Calculations on the S–Ar pair (neutral atoms, isolated) (spin treatment: unrestricted, state: lowest found) with scalar-relativistic ωB97M-V (remark: unlike r2SCAN's) yield a net number of unpaired spins (0.15 Å apart) of 0.00, a net number of unpaired spins (0.2 Å apart) of 0.00, a net number of unpaired spins (0.25 Å apart) of 0.00 and a net number of unpaired spins (0.7 Å apart) of 2.
With scalar-relativistic r2SCAN, we obtain for the Se–Kr pair (neutral atoms, isolated) (spin treatment: unrestricted, state: lowest found) a net number of unpaired spins (1.3 Å apart) of 0.00, a net number of unpaired spins (1.4 Å apart) of 0.00, a net number of unpaired spins (1.5 Å apart) of 0.00, a net number of unpaired spins (1.6 Å apart) of 0.00, a net number of unpaired spins (1.8 Å apart) of 0.00 and a net number of unpaired spins (2 Å apart) of 0.00.
Calculations on the H–K pair (neutral atoms, isolated) (spin treatment: unrestricted, state: lowest found) with scalar-relativistic CCSD(T) (remark: less sure, as one determinant describes the pair poorly; unlike r2SCAN's) yield a net number of unpaired spins (0.25 Å apart) of 0.00.
With scalar-relativistic CCSD(T), we obtain for a free pair of neutral strontium atoms (spin treatment: unrestricted, state: lowest found) (remark: unlike r2SCAN's) a net number of unpaired spins (3 Å apart) of 2.
Calculations on the Na–La pair (neutral atoms, isolated) (spin treatment: unrestricted, state: lowest found) with scalar-relativistic r2SCAN yield a net number of unpaired spins (0.5 Å apart) of 2, a net number of unpaired spins (0.6 Å apart) of 2, a net number of unpaired spins (0.7 Å apart) of 2, a net number of unpaired spins (0.8 Å apart) of 4, a net number of unpaired spins (0.9 Å apart) of 4 and a net number of unpaired spins (1 Å apart) of 4.
With scalar-relativistic MP2, we obtain for an isolated pair of neutral Rb and Re atoms (lowest electronic state found, spin-unrestricted) (remark: unlike r2SCAN's) a net number of unpaired spins (1.6 Å apart) of 2 and a net number of unpaired spins (1.8 Å apart) of 2.
Calculations on the Ar–Y pair (neutral atoms, isolated) (spin treatment: unrestricted, state: lowest found) with scalar-relativistic r2SCAN yield a net number of unpaired spins (0.6 Å apart) of 1, a net number of unpaired spins (0.7 Å apart) of 1, a net number of unpaired spins (0.8 Å apart) of 1, a net number of unpaired spins (0.9 Å apart) of 1, a net number of unpaired spins (1 Å apart) of 5 and a net number of unpaired spins (1.1 Å apart) of 3.
Calculations on an isolated pair of neutral Sr and Ir atoms (lowest electronic state found, spin-unrestricted) with scalar-relativistic r2SCAN yield a net number of unpaired spins (0.8 Å apart) of 1, a net number of unpaired spins (0.9 Å apart) of 1, a net number of unpaired spins (1 Å apart) of 1, a net number of unpaired spins (1.1 Å apart) of 1, a net number of unpaired spins (1.2 Å apart) of 1 and a net number of unpaired spins (1.3 Å apart) of 1.
With scalar-relativistic r2SCAN, we obtain for a free pair of neutral aluminum atoms (spin treatment: unrestricted, state: lowest found) a net number of unpaired spins (1.8 Å apart) of 2, a net number of unpaired spins (2 Å apart) of 2 and a net number of unpaired spins (2.2 Å apart) of 2.
Calculations on the O–Mo pair (neutral atoms, isolated) (spin treatment: unrestricted, state: lowest found) with scalar-relativistic CCSD(T) (remark: unlike r2SCAN's) yield a net number of unpaired spins (1.5 Å apart) of 2.
With scalar-relativistic PBE0, we obtain for the P–Sc pair (neutral atoms, isolated) (spin treatment: unrestricted, state: lowest found) (remark: unlike r2SCAN's) a net number of unpaired spins (0.3 Å apart) of 4, a net number of unpaired spins (1.2 Å apart) of 0.00, a net number of unpaired spins (1.3 Å apart) of 0.00 and a net number of unpaired spins (1.6 Å apart) of 2.
With scalar-relativistic r2SCAN, we obtain for the Ge–La pair (neutral atoms, isolated) (spin treatment: unrestricted, state: lowest found) a net number of unpaired spins (1.3 Å apart) of 1, a net number of unpaired spins (1.4 Å apart) of 1, a net number of unpaired spins (1.5 Å apart) of 1, a net number of unpaired spins (1.6 Å apart) of 1, a net number of unpaired spins (1.8 Å apart) of 1 and a net number of unpaired spins (2 Å apart) of 1.
Calculations on the Fe–I pair (neutral atoms, isolated) (spin treatment: unrestricted, state: lowest found) with scalar-relativistic r2SCAN yield a net number of unpaired spins (1.3 Å apart) of 3, a net number of unpaired spins (1.4 Å apart) of 3, a net number of unpaired spins (1.5 Å apart) of 3, a net number of unpaired spins (1.6 Å apart) of 3, a net number of unpaired spins (1.8 Å apart) of 3 and a net number of unpaired spins (2 Å apart) of 3.
With scalar-relativistic Hartree-Fock, we obtain for the Ir–Pt pair (neutral atoms, isolated) (spin treatment: unrestricted, state: lowest found) (remark: unlike r2SCAN's) a net number of unpaired spins (2.2 Å apart) of 5.
Calculations on an isolated pair of neutral In and Pb atoms (lowest electronic state found, spin-unrestricted) with scalar-relativistic LDA (remark: unlike r2SCAN's) yield a net number of unpaired spins (2.2 Å apart) of 1.
With scalar-relativistic r2SCAN, we obtain for the O–P pair (neutral atoms, isolated) (spin treatment: unrestricted, state: lowest found) a net number of unpaired spins (0.8 Å apart) of 1, a net number of unpaired spins (0.9 Å apart) of 1, a net number of unpaired spins (1 Å apart) of 1, a net number of unpaired spins (1.1 Å apart) of 1, a net number of unpaired spins (1.2 Å apart) of 1 and a net number of unpaired spins (1.3 Å apart) of 1.